Computed values

1. B20 rhodium monogermanide (001) surface (P213), 7.3 Å film: DFT (PBE) density of states within about 0.2 eV of the Fermi energy 0.599 states/eV per atom
2. MnP-type cobalt monophosphide (001) surface, 10.9 Å film: revPBE density of states within about 0.2 eV of the Fermi energy 0.394 states/eV per atom
3. tetragonal Ge2Si (I4/mmm), isolated sheet, 4 layers: DFT-LDA (remark: doubtful: the k-mesh, or the interpolation on it, may be too coarse) density of states within about 0.2 eV of the Fermi energy 0.410 states/eV per atom
4. hcp copper (0001) surface (P63/mmc), 16.5 Å film: MS2 density of states within about 0.2 eV of the Fermi energy 0.342 states/eV per atom
5. WGeSi, film with its surfaces parallel to the (001) planes, about 12 Å thick ({101} on the underlying tetragonal axes), with Ti for the outermost Ge: DFT (PBE) density of states within about 0.2 eV of the Fermi energy 0.710 states/eV per atom
6. monoclinic TiTaGe2Si2 (C2): DFT (PBE) density of states within about 0.2 eV of the Fermi energy 0.284 states/eV per atom
7. orthorhombic CoWP (010) surface (Pnma), 7.5 Å film: DFT (PBE) density of states within about 0.2 eV of the Fermi energy 0.977 states/eV per atom
8. NiCuAl2 (P4/mmm): revPBE density of states within about 0.2 eV of the Fermi energy 0.235 states/eV per atom
9. PtSb2 (P-3m1): DFT (PBE) density of states within about 0.2 eV of the Fermi energy 0.584 states/eV per atom, mean Fermi speed 8.628 10⁵ m/s
10. PdNi3, film with its surfaces parallel to the (110) planes, about 8 Å thick ({111} on the underlying cubic axes), with Au for the outermost Pd: DFT (PBEsol) density of states within about 0.2 eV of the Fermi energy 1.641 states/eV per atom, spin polarization ratio near the Fermi energy -77.81 %, maximum spin magnetic moment on a single atom 0.774 μ_B
11. tetragonal Li2AgSn2 (001) surface (I41/amd), 19.8 Å film: DFT-LDA density of states within about 0.2 eV of the Fermi energy 0.386 states/eV per atom
12. orthorhombic TiMoCo (010) surface (Ima2), 8.8 Å film: DFT-LDA density of states within about 0.2 eV of the Fermi energy 1.214 states/eV per atom
13. NiSe (P4/nmm), sheet, 1 layer: PBE+D3(BJ) (remark: doubtful) density of states within about 0.2 eV of the Fermi energy 1.415 states/eV per atom
14. trigonal NbVC (11-20) surface (P3m1), 7.5 Å film: DFT (PBEsol) density of states within about 0.2 eV of the Fermi energy 0.767 states/eV per atom
15. monoclinic HfTiS2Se2 (Pm), isolated sheet, 3 layers: DFT-LDA (remark: doubtful) density of states within about 0.2 eV of the Fermi energy 0.140 states/eV per atom
16. In3P2As (I4/mmm), (100) surface, 3.9 Å film: r2SCAN meta-GGA (remark: doubtful) density of states within about 0.2 eV of the Fermi energy 0.234 states/eV per atom
17. rhombohedral PbSnSb2 (11-20) surface (R3m), 8.3 Å film: DFT (PBEsol) (remark: doubtful) density of states within about 0.2 eV of the Fermi energy 0.365 states/eV per atom
18. hexagonal NbCu (P63/mmc): DFT (PBE) (remark: doubtful) density of states within about 0.2 eV of the Fermi energy 0.601 states/eV per atom, mean Fermi speed 2.839 10⁵ m/s
19. orthorhombic HfTiN2 (001) surface (Pmmn), 6.2 Å film: r²SCAN+SOC density of states within about 0.2 eV of the Fermi energy 0.453 states/eV per atom
20. SrAg2 (Imma), (110) surface, 10.1 Å film: DFT (PBE) density of states within about 0.2 eV of the Fermi energy 0.448 states/eV per atom
21. PdAuSn2 (P-3m1), (11-20) surface, 4.2 Å film: DFT (PBE) density of states within about 0.2 eV of the Fermi energy 0.384 states/eV per atom
22. L10 PdAu (110) surface (P4/mmm), 6.0 Å film: DFT (PBE) density of states within about 0.2 eV of the Fermi energy 1.104 states/eV per atom
23. tetragonal copper monoxide (CuO) (P42/mmc), (101) slab, 10.1 Å film: DFT (PBEsol) density of states within about 0.2 eV of the Fermi energy 0.597 states/eV per atom
24. orthorhombic PdNiGeSi (Pmc21): r2SCAN meta-GGA density of states within about 0.2 eV of the Fermi energy 0.254 states/eV per atom